Calculated properties

1. orthorhombic BaCaAl₄Se₄Te₄ (space group #21): N12 threshold energy for strong absorption (10 per micrometer) 2.963 eV, spectral reflectance at 589 nm 24.77 %, n at 589 nm 2.982, k at 589 nm 0.000, n at 193 nm 1.597, k at 193 nm 2.164
2. monoclinic ScKS₂O₈ (space group #12), on the lattice of ScAgS2O8: r²SCAN threshold energy for strong absorption (10 per micrometer) 5.387 eV, spectral reflectance at 589 nm 6.330 %, n at 589 nm 1.672, k at 589 nm 0.000, n at 193 nm 1.485, k at 193 nm 0.193; vs expt.: unstrained ScKS2O8 (phase not stated): refractive index 1.528 (single crystal, at 589 nm, in the basal plane, crystals regarded as uniaxial positive)
3. CuF3 (space group C2/m): r2SCAN+D3(BJ) threshold energy for strong absorption (10 per micrometer) 2.163 eV, spectral reflectance at 589 nm 20.58 %, n at 589 nm 2.591, k at 589 nm 0.392, n at 193 nm 0.579, k at 193 nm 0.197
4. trigonal BaAgAlF₆ (space group #149), at 1.5 GPa: PBEsol threshold energy for strong absorption (10 per micrometer) 6.264 eV, spectral reflectance at 589 nm 4.599 %, n at 589 nm 1.546, k at 589 nm 0.000, n at 193 nm 1.873, k at 193 nm 0.245
5. monoclinic PtGe₂O₄ (space group #14): GW (G0W0 from HSE06) threshold energy for strong absorption (10 per micrometer) 3.280 eV, spectral reflectance at 589 nm 18.71 %, n at 589 nm 2.525, k at 589 nm 0.000, n at 193 nm 2.520, k at 193 nm 0.971
6. orthorhombic Sc₂Se₃ (scandium(III) selenide) (space group #62): r²SCAN threshold energy for strong absorption (10 per micrometer) 1.730 eV, spectral reflectance at 589 nm 35.63 %, n at 589 nm 3.847, k at 589 nm 0.642, n at 193 nm 1.379, k at 193 nm 1.693
7. TiSeS4 (space group P2/m), -3.6% biaxial strain in the (100) plane: HSE06+D3 threshold energy for strong absorption (10 per micrometer) 1.621 eV, spectral reflectance at 589 nm 50.97 %, n at 589 nm 4.278, k at 589 nm 2.653, n at 193 nm 1.595, k at 193 nm 2.760
8. tetragonal Ga₂SiSe (space group #122), +4.5% shear strain between [100] and [001]: PBEsol+D3 threshold energy for strong absorption (10 per micrometer) 1.675 eV, spectral reflectance at 589 nm 43.77 %, n at 589 nm 4.278, k at 589 nm 1.604, n at 193 nm 1.037, k at 193 nm 2.466
9. tetragonal Hf₂SiGeO₈ (space group #119): PBEsol threshold energy for strong absorption (10 per micrometer) 5.638 eV, spectral reflectance at 589 nm 12.43 %, n at 589 nm 2.089, k at 589 nm 0.000, n at 193 nm 2.753, k at 193 nm 1.092
10. monoclinic Pb₂P₂O₇ (lead pyrophosphate) (space group #12): mBJ threshold energy for strong absorption (10 per micrometer) 5.536 eV, spectral reflectance at 589 nm 7.464 %, n at 589 nm 1.752, k at 589 nm 0.000, n at 193 nm 2.221, k at 193 nm 0.426
11. cinnabar CdTe (space group P3121), +3.6% shear strain between [11-20] and [0001]: r²SCAN threshold energy for strong absorption (10 per micrometer) 2.370 eV, spectral reflectance at 589 nm 33.80 %, n at 589 nm 3.759, k at 589 nm 0.254, n at 193 nm 1.197, k at 193 nm 2.054; vs expt.: unstrained CdTe (F-43m): refractive index 2.69 (at 10000 nm, 298 K)
12. cotunnite HfO2 (space group Pnma), +2% uniaxial strain along [010]: BEEF-vdW threshold energy for strong absorption (10 per micrometer) 5.019 eV, spectral reflectance at 589 nm 17.39 %, n at 589 nm 2.431, k at 589 nm 0.000, n at 193 nm 3.217, k at 193 nm 1.073; vs expt.: unstrained HfO2 (phase not stated): refractive index 1.95 (infrared)
13. Li2BaSiO4 (space group I-42m): GW (G0W0 from HSE06) threshold energy for strong absorption (10 per micrometer) 8.607 eV, spectral reflectance at 589 nm 6.141 %, n at 589 nm 1.659, k at 589 nm 0.000, n at 193 nm 1.815, k at 193 nm 0.000
14. tetragonal Na₂AlH₅ (space group #123), +1.2% biaxial strain in the (110) plane: r2SCAN+rVV10 threshold energy for strong absorption (10 per micrometer) 5.305 eV, spectral reflectance at 589 nm 7.747 %, n at 589 nm 1.771, k at 589 nm 0.000, n at 193 nm 2.531, k at 193 nm 0.818
15. LuAlB2O6 (space group R-3), +2.4% biaxial strain in the (0001) plane: HSE06 threshold energy for strong absorption (10 per micrometer) 8.008 eV, spectral reflectance at 589 nm 7.020 %, n at 589 nm 1.721, k at 589 nm 0.000, n at 193 nm 1.908, k at 193 nm 0.000
16. Cu2InAlSe4 (space group Fmm2): r2SCAN0 threshold energy for strong absorption (10 per micrometer) 3.133 eV, spectral reflectance at 589 nm 21.80 %, n at 589 nm 2.751, k at 589 nm 0.008, n at 193 nm 2.670, k at 193 nm 1.903
17. 2H-tungsten ditelluride, at 1 GPa: DD-RSH-CAM threshold energy for strong absorption (10 per micrometer) 1.672 eV, spectral reflectance at 589 nm 41.57 %, n at 589 nm 4.376, k at 589 nm 1.027, n at 193 nm 1.574, k at 193 nm 2.459
18. trigonal Pb₃Cl₂Br₄ (space group #164): HSE06 threshold energy for strong absorption (10 per micrometer) 4.488 eV, spectral reflectance at 589 nm 14.37 %, n at 589 nm 2.221, k at 589 nm 0.000, n at 193 nm 2.392, k at 193 nm 2.424
19. montroydite (mercuric oxide) (space group #62), -0.8% uniaxial strain along [010]: rev-vdW-DF2 threshold energy for strong absorption (10 per micrometer) 2.451 eV, spectral reflectance at 589 nm 23.93 %, n at 589 nm 2.890, k at 589 nm 0.254, n at 193 nm 2.040, k at 193 nm 1.214; vs expt.: unstrained HgO (yellow, Pnma): refractive index 2.37
20. Ba2Ga2O5 (space group Ima2), on the lattice of Ba2In2O5: r²SCAN threshold energy for strong absorption (10 per micrometer) 3.884 eV, spectral reflectance at 589 nm 13.39 %, n at 589 nm 2.104, k at 589 nm 0.285, n at 193 nm 2.001, k at 193 nm 0.770
21. Sr2Ca2AsBiO (space group I4mm): HSE06 threshold energy for strong absorption (10 per micrometer) 2.628 eV, spectral reflectance at 589 nm 26.93 %, n at 589 nm 3.139, k at 589 nm 0.228, n at 193 nm 1.439, k at 193 nm 1.942
22. thallium cadmium fluoride fluoroperovskite (space group #221): PBEsol threshold energy for strong absorption (10 per micrometer) 4.296 eV, spectral reflectance at 589 nm 9.743 %, n at 589 nm 1.908, k at 589 nm 0.000, n at 193 nm 1.589, k at 193 nm 1.094
23. trigonal HfSn₂PtS₈ (space group #156), +1.2% biaxial strain in the (0001) plane: B1WC threshold energy for strong absorption (10 per micrometer) 2.495 eV, spectral reflectance at 589 nm 28.89 %, n at 589 nm 3.324, k at 589 nm 0.009, n at 193 nm 2.713, k at 193 nm 1.852
24. K2TiBr4I2 (space group C2/m): PBEsol threshold energy for strong absorption (10 per micrometer) 1.367 eV, spectral reflectance at 589 nm 17.75 %, n at 589 nm 2.080, k at 589 nm 0.794, n at 193 nm 2.170, k at 193 nm 0.611